According to LAK on r2SCAN geometries, a Zn atom (bonded to 4 O; 2.37 Å from the defect) at an O vacancy holding two H (charge +2; as one H on metal and a hydroxyl; the missing O was bonded to 2 Ga and 1 Zn; nearest metals Ga at 1.7 Å, Zn at 2.0 Å, Ga at 2.9 Å, Zn at 3.0 Å and Ga at 3.3 Å) in a-GaZnO (Ga:Zn = 1:5) (remark: such values missed their lab check; a learned potential made the glass) has a quadrupole coupling C_Q of ⁶⁷Zn of -27.5 MHz.

According to HSE06 on r2SCAN geometries, a Zn atom (bonded to 4 O; 3.74 Å from the defect) at an O vacancy holding two H (charge +2; as one H on metal and a hydroxyl; the missing O was bonded to 1 Ga and 3 Zn; nearest metals Ga at 1.7 Å, Zn at 2.1 Å, Zn at 2.3 Å, Zn at 2.9 Å and Ga at 3.4 Å) in a-GaZnO (Ga:Zn = 1:2) (remark: such values missed their lab check; a learned potential made the glass) has a quadrupole coupling C_Q of ⁶⁷Zn of -17.9 MHz.